DFT results

one N atom replacing one O atom in amorphous In-Ga-Zn oxide (In:Ga:Zn atomic ratio 5:1:3), at an O site originally bonded to Zn at 1.99 Å, In at 2.05 Å, In at 2.09 Å
functional: HSE
remark: a learned potential made the glass; not checked against measurements, and a related check on crystals missed; a single hole may be bound too weakly; one site in one model
effective two-electron correlation energy (U_eff): 1.27 eV

N on O's site in amorphous InGaZnO4, at an O site originally bonded to Ga at 1.82 Å, Zn at 2.01 Å, In at 2.11 Å
functional: HSE
remark: a learned potential made the glass; not checked against measurements, and a related check on crystals missed; a single hole may be bound too weakly; one site in one model
effective two-electron correlation energy (U_eff): -0.59 eV

peroxide O-O bond arising from self-trapping of holes (net charge +2) in amorphous In-Ga-Zn-O with [In]:[Ga]:[Zn] = 2:1:2, on atoms within a few Å of an O site at the top of the valence band, originally bonded to Zn at 1.91 Å, Zn at 1.95 Å, In at 2.04 Å, Zn at 2.22 Å
functional: HSE06 (relaxed in HSE06)
remark: a learned potential made the glass; not checked against measurements, and a related check on crystals missed; one site in one model
effective two-electron correlation energy (U_eff): -0.18 eV

V_O near the m-ZrO2(001)/a-SiO2 interface, 1.5 Å into the monoclinic ZrO2 from interface 1, at a site bonded to 3 Zr
functional: HSE
remark: one site in one model; this method missed its lab check
effective correlation energy U (negative for negative-U behavior), charge state 0: 0.89 eV
effective correlation energy U (negative for negative-U behavior), charge state -1: 0.60 eV